First-principles data

When the magnesium cadmium zinc sulfide MgCd₃Zn₂S₆ (P3m1, trigonal) (under biaxial strain of -1% in the (11-20) plane) is calculated with PET-MAD-S 1.6 (machine-learned potential), the cell volume per atom is 22.8 Å³/atom. When HfTa2VO8 (C222) (at 3 GPa) is calculated with r2SCAN, the cell volume per atom is 12.8 Å³/atom. When the calcium rhodium germanide CaRh₃Ge₂ (P6/mmm, hexagonal) is calculated with r2SCAN, the cell volume per atom is 17.0 Å³/atom. We ran HSE06 on ordered Sc₂Cd₀.₅Zn₀.₅Cu (R-3m, rhombohedral) (under biaxial strain of -1.5% in the (0001) plane) and found that its cell volume per atom is 18.6 Å³/atom. We ran PBEsol on cubic perovskite AlBiO3 (Pm-3m) and found that its cell volume per atom is 10.6 Å³/atom. We ran r2SCAN on the barium lead telluride BaPb₄Te₅ (Immm, orthorhombic) and found that its cell volume per atom is 36.8 Å³/atom. When B7N5P2 (I-4m2) is calculated with r2SCAN, the cell volume per atom is 7.4 Å³/atom. When NiAs-type barium monoxide (at 16 gigapascals) is calculated with LDA, the cell volume per atom is 16.7 Å³/atom.